Calculated properties

| formula | space group | theory | result |
|---|---|---|---|
| Ag2UO4 | I4/mmm | HSE06 | mass density 7.897 g/cm³; average nearest-neighbor distance 2.066 Å; unit cell dimension a 4.410 Å; c lattice constant 11.20 Å; mean first-shell distance ⟨R⟩ for the Ag site 2.238 Å |
| BiInBa6Sb | P-6 | r2SCAN | mass density 5.255 g/cm³; average nearest-neighbor distance 3.617 Å; unit cell dimension a 9.233 Å; c lattice constant 5.434 Å; In-site bond length averaged over the 9 nearest neighbours 3.702 Å |